{"compound": "SiBrI adsorbed on Si-terminated NbSi2(10-12)", "method": "r²SCAN+rVV10//rev-vdW-DF2", "remark": "the same calculation in rev-vdW-DF2 missed its lab check; some starts fell apart, so it may be short-lived", "formation energy relative to HBr(g), SiH4(g), HI(g) and H2(g) [eV]": -2.42}
{"compound": "CHNC(ads) on Rh(111)", "method": "RPBE//rev-vdW-DF2", "remark": "the same calculation in rev-vdW-DF2 missed its lab check", "formation energy relative to CH4(g), NH3(g) and H2(g) [eV]": 4.55}
{"compound": "an O vacancy near the interface of Hf0.5Zr0.5O2/SiO2 on Si(001)", "system": "0.1 Å into the amorphous Hf0.5Zr0.5O2 from interface 3, the second interface of SiO2 with Hf0.5Zr0.5O2, at a site bonded to 1 Si + 1 Zr, Fermi level at the VBM of Si, against O2 molecules", "method": "r2SCAN", "remark": "one site in one model; not checked against measurements", "E_form(q = +1) [eV]": 7.20, "E_form(q = 0) [eV]": 5.91}
{"compound": "CH3NCH(ads) on Ir(111)", "method": "r²SCAN+rVV10//rev-vdW-DF2", "remark": "the same calculation in rev-vdW-DF2 missed its lab check", "formation energy relative to CH4(g), NH3(g) and H2(g) [eV]": 1.53}
{"compound": "CH3O adsorbed on Mo(321)", "method": "r²SCAN+rVV10//rev-vdW-DF2", "remark": "the same calculation in rev-vdW-DF2 missed its lab check", "formation energy relative to CH4(g), H2O(g) and H2(g) [eV]": -0.89}
{"compound": "substitutional nitrogen impurity (N_O) in an amorphous oxide of In and Zn in the atomic ratio 1:3", "system": "at an O site originally bonded to Zn at 1.96 Å, Zn at 1.96 Å, Zn at 1.99 Å, In at 2.18 Å, Fermi level at the conduction band minimum, against ½N2 and ½O2", "method": "DD-PBE0", "remark": "a learned potential made the glass; not checked against measurements, and a related check on crystals missed; one site in one model; may include the glass's own relaxation", "E_form, charge state +1 [eV]": 5.92, "E_form, charge state -1 [eV]": 4.03}
{"compound": "CHNH adspecies on the Si termination of Mo5Si3(110)", "method": "optB88-vdW//rev-vdW-DF2", "remark": "the same calculation in rev-vdW-DF2 missed its lab check", "formation energy relative to CH4(g), NH3(g) and H2(g) [eV]": 0.86}
{"compound": "interstitial F in amorphous In-Ga-Zn-O with an In:Ga:Zn atomic ratio of 3:1:2", "system": "mean over sites, Fermi level at the conduction band minimum, against ½F2", "method": "DD-PBE0", "remark": "a learned potential made the glass; not checked against measurements", "E_form, charge state -1 [eV]": -3.34}
{"compound": "adsorbed CH3NH on Al/Ni-terminated NiAl(110)", "method": "r²SCAN+rVV10//rev-vdW-DF2", "remark": "the same calculation in rev-vdW-DF2 missed its lab check", "formation energy relative to CH4(g), NH3(g) and H2(g) [eV]": 0.52}
{"compound": "self-trapped holes (a peroxide at charge +2) in amorphous In-Ga-Zn oxide (In:Ga:Zn = 2:1:3)", "system": "on atoms within a few Å of an O site at the top of the valence band, originally bonded to Zn at 1.89 Å, Zn at 1.92 Å, Zn at 1.96 Å, In at 2.11 Å, Fermi level at the conduction band minimum, against the perfect film", "method": "HISS", "remark": "a learned potential made the glass; not checked against measurements, and a related check on crystals missed; a single hole may be bound too weakly; one site in one model", "E_form, charge state +1 [eV]": 2.51}
{"compound": "substitutional nitrogen impurity (N_O) in an amorphous oxide of In and Zn in the atomic ratio 2:1", "system": "at an O site originally bonded to In at 2.10 Å, In at 2.18 Å, In at 2.26 Å, In at 2.26 Å, Fermi level at the conduction band minimum, against ½N2 and ½O2", "method": "HSE06", "remark": "a learned potential made the glass; not checked against measurements, and a related check on crystals missed; a single hole may be bound too weakly; one site in one model", "E_form, charge state 0 [eV]": 4.90}
{"compound": "substitutional N at the O site in a-InGaZnO with In:Ga:Zn = 1:4:1", "system": "at an O site originally bonded to Ga at 1.82 Å, Ga at 1.83 Å, Zn at 2.02 Å, Fermi level at the conduction band minimum, against ½N2 and ½O2", "method": "HISS", "remark": "a learned potential made the glass; not checked against measurements, and a related check on crystals missed; one site in one model; includes a lasting rearrangement of the glass", "E_form, charge state +1 [eV]": 6.22}
{"compound": "SiH2OC(CF3)(CHC(CF3)(O)) adsorbed on Cu(111)", "method": "RPBE//rev-vdW-DF2", "remark": "the same calculation in rev-vdW-DF2 missed its lab check; some starts fell apart, so it may be short-lived", "formation energy referenced to gas-phase H2O, CH4, SiH4, HF and H2 [eV]": 11.66}
{"compound": "CH3C(CH2)CC(CH2)CH3(ads) on Ru(10-11)", "method": "r²SCAN+rVV10//rev-vdW-DF2", "remark": "the same calculation in rev-vdW-DF2 missed its lab check", "energy of formation from CH4(g) and H2(g) [eV]": 4.44}
{"compound": "Al(N(CH3)2)(acac) adsorbed on Al-terminated θ-CuAl2(001)", "system": "acac: acetylacetonate", "method": "rev-vdW-DF2", "remark": "this method missed its lab check", "E_f [Al(s)/CH4(g)/H2O(g)/NH3(g)/H2(g) references] [eV]": 3.17}
{"compound": "adsorbed COH on Al/Ir-terminated IrAl(110)", "method": "RPBE//rev-vdW-DF2", "remark": "the same calculation in rev-vdW-DF2 missed its lab check", "formation energy relative to CH4(g), H2O(g) and H2(g) [eV]": 1.93}